Calculated properties

Crystal  Case  Functional  Remark  Result
amorphous In-Ga-Zn oxide (In:Ga:Zn = 4:2:3)  In atom (neighbours O at 2.11, 2.14, 2.30, 2.35, 2.39 and 2.56 Å; nearest metal Ga at 3.03 Å; 2.07 Å from the defect) at an O vacancy (charge +1; the missing O was bonded to 2 In and 1 Ga; nearest metals Ga at 1.7 Å, In at 2.0 Å, In at 2.1 Å, In at 3.1 Å and Ga at 3.2 Å)  LAK on r²SCAN geometries  not checked against measurements; a learned potential made the glass; the isotropic part lacks core polarization; this form is never the stable one in HSE06  isotropic ¹¹⁵In hyperfine coupling 903 MHz; principal ¹¹⁵In hyperfine value (smallest in size) 857 MHz; principal ¹¹⁵In hyperfine value (middle in size) 859 MHz; principal ¹¹⁵In hyperfine value (largest in size) 992 MHz
reduced-density amorphous InGaZnO4 (ρ = 5.24 g cm⁻³)  O atom (bonded to 2 In, 1 Ga and 1 Zn; 2.79 Å from the defect) at interstitial H (charge -1; as a hydroxyl; nearest metals In at 2.5 Å, In at 2.7 Å, Zn at 2.8 Å, In at 2.8 Å and In at 3.1 Å)  LAK on r²SCAN geometries  such values missed their lab check; a learned potential made the glass; metals trap two of the electrons, and in HSE06 such forms are almost never as stable as charge +1; includes a lasting rearrangement of the glass  quadrupole coupling C_Q of ¹⁷O 2.67 MHz